Calculated properties

Calculations on the (010) facet of Ni2Zr3Ge3 [Cmcm, no. 63] (no spin) with r2SCAN meta-GGA yield a surface energy of 1.60 J/m².
With r2SCAN meta-GGA, we obtain for the (20-1) facet of ZnPtTb2 [P21/m, no. 11] a surface energy of 1.14 J/m².
With r2SCAN+rVV10, we obtain for the (110) surface of L12 NbZn3 [Pm-3m] a surface energy of 2.42 J/m².
With r2SCAN meta-GGA, we obtain for the (110) facet of ordered CdSe0.5S0.5 [I-42d, no. 122] a surface energy of 0.41 J/m².
With r2SCAN meta-GGA, we obtain for the (30-31) facet of Co4FeTh [P-6m2, no. 187] a surface energy of 1.97 J/m².
Calculations on the (031) facet of ReTaHf [Imma, no. 74] with r2SCAN meta-GGA yield a surface energy of 3.16 J/m².
With r2SCAN meta-GGA, we obtain for the (001) surface of BaPbTi2O6 [Amm2] a surface energy of 0.83 J/m².
Calculations on the (102) facet of Sn5Pt3Ca2 [Pnma, no. 62] with r2SCAN meta-GGA yield a surface energy of 0.81 J/m².